PBEsol run on trigonal ordered W₀.₅Mo₀.₅N (P3m1, No. 156), -4.5% (0001) biaxial strain finished: N(E) within ~0.2 eV of EF = 0.378 states/eV per atom
rev-vdW-DF2 run on IrOTe (P3m1) finished: mean atomic volume = 16.9 Å3/atom
WC run on rhombohedral ordered InGa₀.₅Al₀.₅O₃ (R3, No. 146), (0001)-plane biaxial strain: +1.6%, cell clamped out of plane finished: electron band mass = 0.18 m_0
PBEsol run on 2H-GaSb, under an applied pressure of 1 GPa finished: (V − V0)/V0 = -1.897 %
MS2 run on tetragonal CuBiOTe (P4/nmm, No. 129), (001)-plane biaxial strain: +1%, cell clamped out of plane (remark: doubtful) finished: N(E) within ~0.2 eV of EF = 0.084 states/eV per atom
PBE run on orthorhombic ordered GaP₀.₂₅As₀.₅Sb₀.₂₅ (Amm2, No. 38) (remark: doubtful) finished: VRH shear modulus G = 37.50 GPa, Young's modulus (Voigt–Reuss–Hill average) = 92.57 GPa, Hill-averaged Poisson ratio = 0.234, Vickers hardness (empirical model) = 5.663 GPa, longitudinal sound speed in the polycrystalline material = 4.686 km s⁻¹, isotropic aggregate VS = 2.761 km s⁻¹
PBEsol run on cubic Au₃NbSe₄ (P4̄3m, No. 215) finished: lowest optical-branch frequency at the BZ center (negative for an imaginary mode) = 27.24 cm⁻¹
PET-OMat-S (machine-learned potential) run on monoclinic Sn₂C₃Si₃ (Cm, No. 8), +0.75% uniaxial strain parallel to [001] finished: mean atomic volume = 15.6 Å3/atom
revTPSS run on Co2Pt3PdNi2 (Pmm2) finished: theoretical VBM–CBM gap = 0.00 eV
PBEsol run on tetragonal Ni₂NCl (P4̄m2, No. 115) (remark: without LO-TO splitting) finished: top zone-centre optical mode = 729 cm⁻¹
EAM (force field) run on orthorhombic Co₂PtPdNi₄ (Pmmm, No. 47) finished: mean atomic volume = 11.8 Å3/atom
PBEsol run on zinc-blende BP (F4̄3m, No. 216), -1.5% uniaxial strain parallel to [111] finished: static k value = 9.5; vs observed: unstrained BP (cubic, F-43m): static permittivity = 11 (298 K)
HSE06@PBE run on monoclinic ordered Sn₀.₂₅Ge₀.₅Si₀.₂₅O₂ (C2/m, No. 12), +1% (001) biaxial strain finished: theoretical minimum direct band gap = 3.641 eV
MS2 run on monoclinic ordered Si₀.₅Ge₀.₁₂₅Sn₀.₃₇₅ (P2, No. 3) (remark: doubtful: the gap is so narrow that the bands may be crossed or inverted) finished: theoretical minimum direct band gap = 0.121 eV
r2SCAN run on cubic CuS₂ (Pa3̄, No. 205) finished: N(E) within ~0.4 eV of EF = 0.498 states/eV per atom
spline MEAM (force field) run on monoclinic Si (C2/m, No. 12) finished: incompressibility = 98 GPa; vs observed: Si (diamond, Fd-3m): bulk modulus = 99 GPa